First-principles data

| Crystal | Symmetry | System | Functional | Remark | Result |
|---|---|---|---|---|---|
| individual niobium adatom on the surface of monolayer 1T-ZrS₂ | - | - | transition-state theory on r²SCAN+rVV10 | this method missed its lab check on barriers; may depend on the cell and k-mesh | rate constant k_hop(25 °C) per path, easiest direction 1.1e-10 s⁻¹; rate constant k_hop(100 °C) per path, easiest direction 4.1e-06 s⁻¹; rate constant k_hop(250 °C) per path, easiest direction 0.67 s⁻¹; rate constant k_hop(400 °C) per path, easiest direction 520 s⁻¹ |
| GaN | P63mc | In on Ga's site at the perfect basal screw dislocation, Burgers vector 1/3⟨11-20⟩, line along ⟨11-20⟩, core structure: shuffle set, in the middle of a six-membered ring, one defect per 12.7 Å of line | DFT-r2SCAN | - | nearest-neighbor distance of In in bulk, q = 0 2.11 angstrom; Löwdin atomic charge on In in the bulk (q = 0) 0.99 e; V_rel in bulk (charge state 0) 7.5 Å^3 |